Simulation summary

1. amorphous In-Ga oxide (In:Ga = 2:1), In atom (bonded to 5 O; 2.99 Å from the defect) at interstitial H (charge +1; as a hydroxyl; nearest metals Ga at 2.4 Å, Ga at 2.4 Å, Ga at 2.4 Å, In at 2.8 Å and In at 2.9 Å): LAK on r2SCAN geometries (remark: such values missed their lab check, which had only other elements; a learned potential made the glass) C_Q(¹¹⁵In) 324 MHz
2. ALD surface step IrCl(CO)3* + B* → Ir(CO)3* + BCl* on Ir(111) with 21.3 nm⁻² of preadsorbed B, lateral cell area: 1.03 nm²: rev-vdW-DF2 (remark: the search may have missed a lower arrangement of the layer) Ir-Cl bond length in the transition state (breaking bond) 2.68 Å, Cl–B distance in the transition state, forming bond 2.42 Å, imaginary frequency of the transition state (magnitude, rigid slab) 197 cm^-1, net adsorbate charge at the transition state from Bader analysis 0.04 e, change in forward activation energy on including zero-point energy -0.07 eV
3. gaseous SnH2(iPr), name: dihydrido(isopropyl)tin: binary-encounter-Bethe (BEB) theory on G0W0 levels//ωB97X-D3(BJ) (remark: not checked against measurements) total ionization cross section at an incident electron energy of 50 eV 14.1 Å², total ionization cross section at an incident electron energy of 70 eV 14.4 Å², total ionization cross section at an incident electron energy of 100 eV 13.5 Å², total ionization cross section at an incident electron energy of 200 eV 10.2 Å², total ionization cross section at an incident electron energy of 500 eV 5.76 Å², total ionization cross section at an incident electron energy of 1000 eV 3.44 Å²
4. extra O atom at an interstitial site near the amorphous Al2O3/amorphous InGaZn4O7 interface, 4.4 Å into the amorphous Al2O3 from interface 1, bonded to 3 Al at charge +2, bonded to 4 Al at charge -2, Fermi level at the VBM of amorphous InGaZn4O7, against O2 molecules: HSE06 (remark: one site in one model; the defect moves or rebonds away from this site; not checked against measurements) E^f (q = 0) 0.87 eV
5. hydroxylated wurtzite ZnO(0001), with 5.6 bridging OH per nm², surface O atom (bonded to H and Zn, and to C of the adsorbate; donating an H bond to O; 0.6 Å above the adsorbate-free surface's top heavy atom) beside intact adsorbed HCOOH, coverage 0.92 per nm²: HSE06 ΔSCF on r2SCAN+rVV10 geometries (remark: the slab has an unscreened polarization field; the slab's own field lowers the top's lines by roughly 0.2 eV against the substrate's; at best metastable, as a reacted form is lower; a bond of the surface opens) O 1s BE (vs. E_vac of the adsorbate-free surface, one-point calibration to experiment) 535.77 eV, O 1s CLS relative to the substrate component 2.66 eV
6. Ta in P42/mnm, interstitial B, most stable site, B next to 7 Ta, B taken from α-rhombohedral B: r2SCAN+rVV10 on rescaled r2SCAN geometries (remark: the same calculation in r2SCAN missed its lab check on heats of solution) solution energy without ZPE correction -0.43 eV
7. amorphous In-Ga-Zn-O (In:Ga:Zn = 4:1:1), In atom (bonded to 6 O at 2.12 to 2.60 Å), quenched, defect-free, sample ID 5: r2SCAN with semicore states (remark: such values missed their lab check, which had only other elements; a learned potential made the glass) C_Q(¹¹⁵In) -211 MHz
8. the reaction Ti(N(CH3)2)2Cl2* + H* → Ti(N(CH3)2)Cl2* + HN(CH3)2* on Si-terminated C49-TiSi2(021) (axes a < c < b): rev-vdW-DF2 (remark: this method missed its lab check) E_act vs. separately adsorbed reactants 1.79 eV